C2INO (P-1, No. 2) / DFT-LDA / average volume per atom 18.8 Å³/atom